DFT results

compound	space group	system	theory	remark	result
monoclinic CeK2O3	C2/m, No. 12	-	HSE06	-	computed min. direct gap 4.22 eV; computed fundamental gap including spin–orbit effects 4.11 eV
rhombohedral Tl2Pd3S2	R-3m, No. 166	(0001)-oriented surface	r²SCAN	on (0001), O next to Tl, H to S	r2SCAN E_act for H2O_ads dissociation 1.32 eV; kinetic barrier to dissociative adsorption of H2O gas with the r2SCAN meta-GGA 0.83 eV; r2SCAN final-state (FS) energy of H2O split into neighbouring adsorbates 0.77 eV; TS energy for H2O bond scission calculated with the r2SCAN meta-GGA 0.832 eV